r2SCAN run on YAl3C3 (P-31m), interstitial He (remark: in a cell of 14 atoms) finished: interstitial helium binding energy = -0.56 eV, relaxation volume of one He interstitial = 1.8 Å³
r2SCAN run on Pd5ZnAl5 (P3m1, #156), He interstitial defect (remark: in a cell of 33 atoms) finished: interstitial helium binding energy = -1.26 eV, relaxation volume of one He interstitial = 3.9 Å³
MS2 run on Lu6Os6Ga16Si (Fm-3m, #225), He interstitial defect (remark: in a cell of 29 atoms) finished: interstitial helium binding energy = -0.69 eV, relaxation volume of one He interstitial = 11.1 Å³
r2SCAN run on Sc4C3 (I-43d, #220), He interstitial defect finished: interstitial helium binding energy = -2.48 eV, relaxation volume of one He interstitial = 7.3 Å³, M_tot(host cell + one He atom) − M_tot(host cell) = 0.00 Bohr magnetons